Computed values

formula & space group & case & functional & remark & result \\
\hline
S2 Si1 (100) & I-42d, no. 122 & - & r2SCAN & - & surface energy 0.10 J/m^2 \\
Sm2O2(CO3) & Cmcm & (310) surface & r2SCAN & 4f levels left out & ionization potential (IP) 6.00 eV \\
Se4 Si1 Sn2 & P2_12_12_1, no. 19 & - & G₀W₀@r²SCAN (with r²SCAN's spin-orbit coupling added) & - & calculated direct bandgap Eg,dir (G0W0 with SOC) 2.22 eV; calculated minimum direct gap minus fundamental gap from G0W0 with spin-orbit coupling 0.07 eV \\
MgHf2TiN4 (magnesium hafnium titanium nitride) & P4/mmm, no. 123 & - & OFR2 & - & cell volume per atom 10.7 Å3/atom \\
VW3C4 & P63/mmc & - & PBEsol & - & density ρ 13.47 g cm⁻³; formation energy with respect to competing phases 96 meV/atom; D(EF) 0.38 per eV per atom \\
Be7Al2C2N4 & R-3c & - & r2SCAN & - & magnetization M 0.00 μ_B/atom \\
Ba3CaS4 (barium calcium sulfide) & Cmmm, no. 65 & - & the study of doping limits (r²SCAN+rVV10, against HSE06's band edges) & - & VBM-referenced Fermi energy at the hole-doping limit -0.11 eV; EC − EF at the n-type doping limit -1.21 eV \\
Zr-Ir-Au-Zn compound Zr2IrAu2Zn & Amm2, no. 38 & - & LDA & - & bulk modulus B0 178 GPa \\
RbKCu2Te2 (rubidium potassium copper telluride) & P-3m1, no. 164 & - & r2SCAN & - & ΔHf -0.70 eV atom⁻¹ \\
NiTi2O5 & Cmcm & - & r²SCAN+U & - & site magnetic moment (max.) 1.68 μ_B; magnetization 0.00 T; energy gain of the FM state over the most stable alternative spin configuration -2 meV per magnetic atom \\
F2 Hf1 O2 Rb2 & I4/mmm, no. 139 & - & r2SCAN & - & magnetization M 0.00 μ_B/atom \\
Ge1 N16 Si10 Ti1 (10-1) & Pm, no. 6 & - & r2SCAN & - & surface energy 2.00 J/m^2 \\
Cl1 Mo1 Se1 & P-1, no. 2 & - & r²SCAN+rVV10 & - & density ρ 5.54 g cm⁻³; formation energy with respect to competing phases 33 meV/atom; crystal binding energy relative to isolated atoms 4.28 eV atom⁻¹ \\
SmRuGe (samarium ruthenium germanide) & I4/mmm, no. 139 & - & r2SCAN & - & ΔHf -0.76 eV atom⁻¹ \\
Au1 Ca1 Co1 Pt4 Sn1 (112) & P4/mmm, no. 123 & - & r2SCAN & - & H2O adsorption energy ΔE_ads in the molecular state from r2SCAN -0.84 eV \\
Al2 S5 Si1 Te2 Tl4 & P-1, no. 2 & - & r²SCAN+rVV10 & - & bulk modulus B0 18 GPa \\